First-principles data

HSE06 run on O–Si⁴⁺–O migration pathway of hydrogen around site 12 at the interface between Si(001) and SiO2 (model A, Si–O–Si angles of 136° and 139°) finished: energy difference for the hop (final minus initial) = 0.610 eV
LDA (VASP, on a learned potential's structure, mesh ang: 45) run on (10-11) GB in Ru finished: GB energy = 0.63 J m-2
r²SCAN (VASP, relaxed, k points: 4) run on P substituting for Si in atomic layer 2 of the interface between amorphous Ti0.50Si0.50 and Si (site 1, coordinated by 1 Ti and 4 Si, sample 7) finished: bulk-to-site segregation energy = -0.41 eV, change in electron Schottky barrier height = -0.157 eV, change in volume relative to the undoped structure = -3.27 Å^3
HSE06 (VASP, unrelaxed, k points: 2) run on amorphous Ti0.50Si0.50 contact on Si (sample 6) with As in place of the Si atom at site 11 in the film (adjacent to 5 Ti and 2 Si) finished: bulk-to-site segregation energy = -0.21 eV, change in electron Schottky barrier height = -0.002 eV
r²SCAN (VASP) run on oxygen on Pd(111), after 3 L of O2 at 350 K finished: Ead of the most recently adsorbed O atoms = -1.59 eV, average oxygen chemisorption energy = -1.61 eV
HSE06 run on O hopping along Si³⁺-AlH(for O)-Ge(for Si⁴⁺) at a Si(110)/SiO2 interface, model B (across 13: Si-O-Si 132°) finished: energy difference for the hop (final minus initial) = 1.49 eV
r²SCAN (CP2K, on a learned potential's structure, mesh: 4) run on Si hopping along Si⁰-Si²⁺-O at a Si(110)/SiO2 interface, model D (entry 25: Si-Si 2.35 Å, Si-O-Si 134°) finished: formation energy (reference: atom in c-Si) = 2.49 eV
r²SCAN (our DFT code, on a learned potential's structure, mesh ang: 12) run on second configuration of the W Σ27(552) GB with substitutional F at the open site and substitutional H at the compressed site finished: ΔE_seg per defect = -0.74 eV
the mean of r²SCAN and BEEF-vdW run on oxygen on Tc(0001) at -2% strain finished: oxygen adsorption energy (θ = 1/4 ML) = -3.48 eV, E_ads(O) from 1/4 to 1/2 ML = -3.22 eV, energy change ΔE for reversing the order of the top two layers beneath an oxygen adlayer = 0.00 eV per atom
kinetic Monte Carlo on r²SCAN (VASP) run on oxygen on a monolayer of Rh on Pt(111), after 3 L of O2 at 600 K finished: oxygen coverage θO = 0.10 ML
r2SCAN run on Σ5(310) Mo GB with C_Mo at the compressed site finished: ΔE_seg per defect = -2.47 eV, excess volume = 0.438 angstrom
CCSD(T) (PySCF, basis: cc-pV(T+d)Z) run on the insertion of InH into H3Si-OH finished: prereactive complex binding energy = 17.31 kJ/mol
the mean of r²SCAN and BEEF-vdW run on O2 on Rh(111), with oxygen at 3/8 ML, away from the pair finished: energy barrier for O2 dissociation = 0.00 eV, dissociative adsorption energy of O2 = -2.21 eV, Φ before O2 adsorption = 6.16 eV
HSE06 run on Se hopping along Si⁴⁺-O-Si⁴⁺ in amorphous SiO2, model F (across 16: Si-O-Si 126°) finished: migration barrier = 0.11 eV
HSE06 (our DFT code, on a learned potential's structure, coarse mesh) run on Σ11(113) Rh grain boundary with P segregated to interstitial site 1 finished: ΔE_seg per defect = -0.8 eV, GB energy = -0.49 J m-2
BEEF-vdW (VASP) run on O/Nb(110) after exposure to 3 L of O2 at 350 K finished: Ead of the most recently adsorbed O atoms = -4.29 eV, average oxygen chemisorption energy = -4.49 eV